First-principles data

* zinc-blende InP in F-43m, Tc on In's site, net spin 2 μB at charge +2 and 1 μB at charge +1: DD-r2SCAN + one-dimensional multiphonon theory with HSE06 coupling (remark: other routes probably dominate; such values missed their lab check badly, and real capture can be far faster) direct MPE hole capture cross section at 300 K (initial charge +1) 2.2e-19 cm²
* sinoite (Si2N2O), point defect Ti_Si, spin-polarized, total moment 1 μB at charge state -1 and 2 μB at charge state -2: HISS + one-dimensional multiphonon theory with HSE06 coupling (remark: one charge is never the lowest (negative U); depends on where the coupling is taken; such values missed their lab check badly, and real capture can be far faster) electron capture cross-section σ_n at 300 K via direct multiphonon emission, defect charge q = -1 before capture 5.4e-23 cm²
* rutile GeO2 in P42/mnm, Nb on Ge's site, net spin 0 μB at charge +1 and 1 μB at charge 0: HSE06 + one-dimensional multiphonon theory (remark: other routes probably dominate; such values missed their lab check badly, and real capture can be far faster) electron capture cross-section σ_n at 300 K via direct multiphonon emission, defect charge q = +1 before capture 2.3e-15 cm², electron capture cross-section σ_n at 150 K via direct multiphonon emission, defect charge q = +1 before capture 4.8e-15 cm², electron capture cross-section σ_n at 450 K via direct multiphonon emission, defect charge q = +1 before capture 1.5e-15 cm², C_n (300 K, direct multiphonon capture, defect charge q = +1 before capture) 5.2e-08 cm³/s, local Arrhenius activation energy of the electron-capture cross-section σ_n at about 300 K, trap charge +1 before capture -0.03 eV
* α-Al2O3, point defect La_Al, spin-polarized, total moment 2 μB at charge state +2 and 1 μB at charge state +1: HISS + one-dimensional multiphonon theory with HSE06 coupling (remark: the carrier changes its orbital on the way; from an extrapolated curve; such values missed their lab check badly, and real capture can be far faster) direct MPE hole capture cross section at 300 K (initial charge +1) 2.9e-19 cm²
* hexagonal GaN, nearest-neighbor Al_Ga–Be_Ga pair, spin-polarized, total moment 1 μB at charge state 0 and 0 μB at charge state -1: HISS + one-dimensional multiphonon theory with HSE06 coupling (remark: from an extrapolated curve; other routes probably dominate; such values missed their lab check badly, and real capture can be far faster) direct MPE hole capture cross section at 300 K (initial charge -1) 5.5e-17 cm²
* cubic C in Fd-3m, nearest-neighbor N_C–V_C pair, spin-polarized, total moment 0 μB at charge state +1 and 1 μB at charge state 0: HISS + one-dimensional multiphonon theory with HSE06 coupling (remark: may be a broken-symmetry spin state; other routes probably dominate; such values missed their lab check badly, and real capture can be far faster) direct MPE hole capture cross section at 300 K (initial charge 0) 2e-21 cm²
* monoclinic InGaZnO4 in P2/m, nearest-neighbor Li_Zn–F_i pair, ordered cations, spin moment of 4 μB in the +2 charge state and 3 μB in the +1 charge state: HSE06 + one-dimensional multiphonon theory (remark: the same atoms are lower as another defect; the carrier changes its orbital on the way; from an extrapolated curve; other routes probably dominate; such values missed their lab check badly, and real capture can be far faster) electron capture cross-section σ_n at 300 K via direct multiphonon emission, defect charge q = +2 before capture 1.4e-20 cm², electron capture cross-section σ_n at 150 K via direct multiphonon emission, defect charge q = +2 before capture 3.3e-22 cm², electron capture cross-section σ_n at 450 K via direct multiphonon emission, defect charge q = +2 before capture 1.9e-19 cm², C_n (300 K, direct multiphonon capture, defect charge q = +2 before capture) 3.2e-13 cm³/s, local Arrhenius activation energy of the electron-capture cross-section σ_n at about 300 K, trap charge +2 before capture 0.17 eV
* rock salt MgO, point defect Pd_Mg, spin-polarized, total moment 1 μB at charge state +1 and 2 μB at charge state 0: r2SCAN + one-dimensional multiphonon theory with HSE06 coupling (remark: the carrier changes its orbital on the way; from an extrapolated curve; other routes probably dominate; such values missed their lab check badly, and real capture can be far faster) direct MPE hole capture cross section at 300 K (initial charge 0) 1.4e-19 cm²
* monoclinic HfO2 in P21/c, Ta on Hf's site next to interstitial H, net spin 1 μB at charge +1 and 0 μB at charge 0, in a metastable form at charge +1: HISS + one-dimensional multiphonon theory with HSE06 coupling (remark: one charge is never the lowest (negative U); a lower electronic state was found; one vibration describes it poorly; the host also self-traps holes; such values missed their lab check badly, and real capture can be far faster) direct MPE hole capture cross section at 300 K (initial charge 0) 4.7e-19 cm²
* zinc blende GaP in F-43m, point defect Ga_P, spin-polarized, total moment 3 μB at charge state +1 and 2 μB at charge state 0: r2SCAN + one-dimensional multiphonon theory with HSE06 coupling (remark: the spin is unsure; a lower electronic state was found; such values missed their lab check badly, and real capture can be far faster) direct MPE hole capture cross section at 300 K (initial charge 0) 2e-14 cm²
* zinc blende GaAs in F-43m, nearest-neighbor Si_As–V_As pair, spin-polarized, total moment 0 μB at charge state +2 and 1 μB at charge state +1: HISS + one-dimensional multiphonon theory with HSE06 coupling (remark: one charge is never the lowest (negative U); from an extrapolated curve; such values missed their lab check badly, and real capture can be far faster) direct MPE hole capture cross section at 300 K (initial charge +1) 3.4e-16 cm²
* β-Ga2O3 in C2/m, Se on O's site, on the O site with 4 Ga neighbours at a mean 2.01 Å, net spin 1 μB at charge +5 and 0 μB at charge +4: r2SCAN + one-dimensional multiphonon theory with HSE06 coupling (remark: it has rearranged away from the named sites; one charge is never the lowest (negative U); an unsure charge correction; one charge would lose its carrier to a band; from an extrapolated curve; other routes probably dominate; such values missed their lab check badly, and real capture can be far faster) electron capture cross-section σ_n at 300 K via direct multiphonon emission, defect charge q = +5 before capture 3e-22 cm²
* alpha-quartz SiO2 in P3_221, nearest-neighbor Zr_Si–Li_i pair, spin-polarized, total moment 1 μB at charge state 0 and 0 μB at charge state -1: DD-r2SCAN + one-dimensional multiphonon theory with HSE06 coupling (remark: a lower electronic state was found; one vibration describes it poorly; such values missed their lab check badly, and real capture can be far faster) electron capture cross-section σ_n at 300 K via direct multiphonon emission, defect charge q = 0 before capture 9.7e-16 cm²
* rutile SnO2 in P42/mnm, S on O's site, net spin 1 μB at charge +1 and 0 μB at charge 0: HSE06 + one-dimensional multiphonon theory (remark: one charge is never the lowest (negative U); such values missed their lab check badly, and real capture can be far faster) direct MPE hole capture cross section at 300 K (initial charge 0) 2e-14 cm², direct MPE hole capture cross section at 150 K (initial charge 0) 2.4e-14 cm², direct MPE hole capture cross section at 450 K (initial charge 0) 1.7e-14 cm², direct multiphonon rate coefficient for hole capture at T = 300 K into the defect with initial charge q = 0 1.9e-07 cm³/s, thermal activation energy of σ_p near 300 K, hole capture by the defect in charge state 0 -0.01 eV
* zincite (ZnO), nearest-neighbor Ga_Zn–V_O pair, spin-polarized, total moment 1 μB at charge state +2 and 0 μB at charge state +1: HSE06 + one-dimensional multiphonon theory (remark: one charge is never the lowest (negative U); the pair isn't bound at some charges; such values missed their lab check badly, and real capture can be far faster) direct MPE hole capture cross section at 300 K (initial charge +1) 1.9e-19 cm², direct MPE hole capture cross section at 150 K (initial charge +1) 2.4e-20 cm², direct MPE hole capture cross section at 450 K (initial charge +1) 4.7e-19 cm², direct multiphonon rate coefficient for hole capture at T = 300 K into the defect with initial charge q = +1 1.7e-12 cm³/s, thermal activation energy of σ_p near 300 K, hole capture by the defect in charge state +1 0.06 eV
* anatase TiO2 in I4_1/amd, point defect Ni_Ti, spin-polarized, total moment 2 μB at charge state +2 and 1 μB at charge state +1: r2SCAN + one-dimensional multiphonon theory with HSE06 coupling (remark: the same atoms are lower as another defect; one charge would lose its carrier to a band; the host also self-traps holes; from an extrapolated curve; such values missed their lab check badly, and real capture can be far faster) direct MPE hole capture cross section at 300 K (initial charge +1) 4.7e-20 cm²
* beta-Si3N4 in P6_3/m, nearest-neighbor C_N–H_i pair, N site type: 3 × Si at mean 1.74 Å, spin polarization 1 μB at q = -1 and 0 μB at q = -2, metastable minimum used for q = -2: HSE06 + one-dimensional multiphonon theory (remark: one charge is never the lowest (negative U); the pair isn't bound at some charges; such values missed their lab check badly, and real capture can be far faster) electron capture cross-section σ_n at 300 K via direct multiphonon emission, defect charge q = -1 before capture 1.6e-21 cm², electron capture cross-section σ_n at 150 K via direct multiphonon emission, defect charge q = -1 before capture 5.5e-24 cm², electron capture cross-section σ_n at 450 K via direct multiphonon emission, defect charge q = -1 before capture 3.1e-20 cm², C_n (300 K, direct multiphonon capture, defect charge q = -1 before capture) 2.3e-14 cm³/s, local Arrhenius activation energy of the electron-capture cross-section σ_n at about 300 K, trap charge -1 before capture 0.21 eV
* c-Si, nearest-neighbor F_i–O_i pair, total magnetic moment 1 μB for q = 0 and 0 μB for q = -1, metastable configuration at q = 0: HSE06 + one-dimensional multiphonon theory (remark: one charge is never the lowest (negative U); such values missed their lab check badly, and real capture can be far faster) electron capture cross-section σ_n at 300 K via direct multiphonon emission, defect charge q = 0 before capture 4.2e-16 cm², electron capture cross-section σ_n at 150 K via direct multiphonon emission, defect charge q = 0 before capture 1.3e-16 cm², electron capture cross-section σ_n at 450 K via direct multiphonon emission, defect charge q = 0 before capture 8.5e-16 cm², C_n (300 K, direct multiphonon capture, defect charge q = 0 before capture) 8.7e-09 cm³/s, local Arrhenius activation energy of the electron-capture cross-section σ_n at about 300 K, trap charge 0 before capture 0.05 eV
* 4H-SiC in P6_3mc, nearest-neighbor F_C–V_C pair, on two quasi-cubic C lattice sites, total spin moment 1 μB in the +2 charge state and 0 μB in the +1 charge state, a metastable rather than ground state in the +1 charge state: DD-r2SCAN + one-dimensional multiphonon theory with HSE06 coupling (remark: such values missed their lab check badly, and real capture can be far faster) direct MPE hole capture cross section at 300 K (initial charge +1) 1.1e-21 cm²
* ordered Hf0.5Zr0.5O2 in Pc, point defect Ge_Hf, spin-polarized, total moment 1 μB at charge state +1 and 0 μB at charge state 0: DD-r2SCAN + one-dimensional multiphonon theory with HSE06 coupling (remark: the host also self-traps holes; from an extrapolated curve; near or past the s-wave limit, so it only shows fast capture; such values missed their lab check badly, and real capture can be far faster) direct MPE hole capture cross section at 300 K (initial charge 0) 2.6e-14 cm²
* monoclinic ZrO2 in P21/c, Mn on Zr's site, net spin 3 μB at charge 0 and 4 μB at charge -1: DD-r2SCAN + one-dimensional multiphonon theory with HSE06 coupling (remark: the host also self-traps holes; from an extrapolated curve; other routes probably dominate; depends on where the coupling is taken; such values missed their lab check badly, and real capture can be far faster) direct MPE hole capture cross section at 300 K (initial charge -1) 6.7e-17 cm²
* zircon-type ZrSiO4, point defect N_O, spin-polarized, total moment 0 μB at charge state +1 and 1 μB at charge state 0: HISS + one-dimensional multiphonon theory with HSE06 coupling (remark: one charge is never the lowest (negative U); the same atoms are lower as another defect; a lower electronic state was found; the carrier changes its orbital on the way; one vibration describes it poorly; other routes probably dominate; such values missed their lab check badly, and real capture can be far faster) direct MPE hole capture cross section at 300 K (initial charge 0) 8.4e-18 cm²
* cubic BN in F-43m, point defect N_i, spin-polarized, total moment 2 μB at charge state +1 and 1 μB at charge state 0: r2SCAN + one-dimensional multiphonon theory with HSE06 coupling (remark: the carrier changes its orbital on the way; such values missed their lab check badly, and real capture can be far faster) direct MPE hole capture cross section at 300 K (initial charge 0) 3.6e-16 cm²
* diamond-cubic Ge in Fd-3m, Bi on Ge's site next to C on Ge's site, net spin 0 μB at charge +1 and 1 μB at charge 0: r2SCAN + one-dimensional multiphonon theory with HSE06 coupling (remark: from an extrapolated curve; near or past the s-wave limit, so it only shows fast capture; such values missed their lab check badly, and real capture can be far faster) electron capture cross-section σ_n at 300 K via direct multiphonon emission, defect charge q = +1 before capture 2.9e-13 cm²
* wurtzite AlN in P6_3mc, nearest-neighbor Hf_Al–V_N pair, spin-polarized, total moment 2 μB at charge state 0 and 1 μB at charge state -1: r2SCAN + one-dimensional multiphonon theory with HSE06 coupling (remark: from an extrapolated curve; such values missed their lab check badly, and real capture can be far faster) electron capture cross-section σ_n at 300 K via direct multiphonon emission, defect charge q = 0 before capture 3.5e-18 cm²
* zircon-type HfSiO4, point defect Co_Hf, spin-polarized, total moment 4 μB at charge state -1 and 3 μB at charge state -2: HSE06 + one-dimensional multiphonon theory (remark: a real capture probably passes through an excited state; from an extrapolated curve; other routes probably dominate; depends on where the coupling is taken; such values missed their lab check badly, and real capture can be far faster) direct MPE hole capture cross section at 300 K (initial charge -2) 2e-19 cm², direct MPE hole capture cross section at 150 K (initial charge -2) 8.2e-20 cm², direct MPE hole capture cross section at 450 K (initial charge -2) 8.3e-19 cm², direct multiphonon rate coefficient for hole capture at T = 300 K into the defect with initial charge q = -2 1.3e-12 cm³/s, thermal activation energy of σ_p near 300 K, hole capture by the defect in charge state -2 0.07 eV
* hexagonal La2O3 in P-3m1, point defect Co_La, spin-polarized, total moment 5 μB at charge state +1 and 4 μB at charge state 0: DD-r2SCAN + one-dimensional multiphonon theory with HSE06 coupling (remark: the host also self-traps holes; such values missed their lab check badly, and real capture can be far faster) direct MPE hole capture cross section at 300 K (initial charge 0) 3.5e-15 cm²
* cubic ZnTe in F-43m, point defect Fe_Zn, spin-polarized, total moment 4 μB at charge state 0 and 3 μB at charge state -1: HSE06 + one-dimensional multiphonon theory (remark: other routes probably dominate; depends on where the coupling is taken; such values missed their lab check badly, and real capture can be far faster) electron capture cross-section σ_n at 300 K via direct multiphonon emission, defect charge q = 0 before capture 4.7e-22 cm², electron capture cross-section σ_n at 150 K via direct multiphonon emission, defect charge q = 0 before capture 4.5e-23 cm², electron capture cross-section σ_n at 450 K via direct multiphonon emission, defect charge q = 0 before capture 1.4e-21 cm², C_n (300 K, direct multiphonon capture, defect charge q = 0 before capture) 1.6e-14 cm³/s, local Arrhenius activation energy of the electron-capture cross-section σ_n at about 300 K, trap charge 0 before capture 0.08 eV
* zinc-blende CdTe in F-43m, Re on Cd's site, net spin 4 μB at charge +1 and 5 μB at charge 0, in a metastable form at charge +1: HSE06 + one-dimensional multiphonon theory (remark: from an extrapolated curve; other routes probably dominate; such values missed their lab check badly, and real capture can be far faster) electron capture cross-section σ_n at 300 K via direct multiphonon emission, defect charge q = +1 before capture 8.6e-22 cm², electron capture cross-section σ_n at 150 K via direct multiphonon emission, defect charge q = +1 before capture 1.7e-24 cm², electron capture cross-section σ_n at 450 K via direct multiphonon emission, defect charge q = +1 before capture 7.9e-21 cm², C_n (300 K, direct multiphonon capture, defect charge q = +1 before capture) 3.2e-14 cm³/s, local Arrhenius activation energy of the electron-capture cross-section σ_n at about 300 K, trap charge +1 before capture 0.17 eV
* cubic Sc2O3 in Ia-3, point defect V_O, spin-polarized, total moment 0 μB at charge state 0 and 1 μB at charge state -1: HSE06 + one-dimensional multiphonon theory (remark: such values missed their lab check badly, and real capture can be far faster) electron capture cross-section σ_n at 300 K via direct multiphonon emission, defect charge q = 0 before capture 2.8e-15 cm², electron capture cross-section σ_n at 150 K via direct multiphonon emission, defect charge q = 0 before capture 2.7e-15 cm², electron capture cross-section σ_n at 450 K via direct multiphonon emission, defect charge q = 0 before capture 3.3e-15 cm², C_n (300 K, direct multiphonon capture, defect charge q = 0 before capture) 3.2e-08 cm³/s, local Arrhenius activation energy of the electron-capture cross-section σ_n at about 300 K, trap charge 0 before capture 0.01 eV
* bixbyite In2O3 in Ia-3, Cd on In's site, on the In site with 6 O neighbours at a mean 2.19 Å, net spin 2 μB at charge +1 and 1 μB at charge 0: HSE06 + one-dimensional multiphonon theory (remark: the same atoms are lower as another defect; from an extrapolated curve; other routes probably dominate; such values missed their lab check badly, and real capture can be far faster) electron capture cross-section σ_n at 300 K via direct multiphonon emission, defect charge q = +1 before capture 7.2e-23 cm², electron capture cross-section σ_n at 150 K via direct multiphonon emission, defect charge q = +1 before capture 4e-24 cm², electron capture cross-section σ_n at 450 K via direct multiphonon emission, defect charge q = +1 before capture 1e-21 cm², C_n (300 K, direct multiphonon capture, defect charge q = +1 before capture) 1.8e-15 cm³/s, local Arrhenius activation energy of the electron-capture cross-section σ_n at about 300 K, trap charge +1 before capture 0.15 eV